Task: estimate the r2SCAN result for As1 Be4 Cs1 P2 (P4/mmm).
Answer: frequency of the lowest Γ-point optical mode (negative values denote imaginary frequencies) 66.84 cm⁻¹, orientation-averaged phonon thermal conductivity at 300 K 8.471 W m⁻¹ K⁻¹, κ<sub>L</sub> (⊥ c, 300 K) 11.15 W m⁻¹ K⁻¹, c-axis lattice thermal conductivity at 300 K 3.110 W m⁻¹ K⁻¹ and average lattice thermal conductivity of the isotopically pure crystal at 300 K 8.471 W m⁻¹ K⁻¹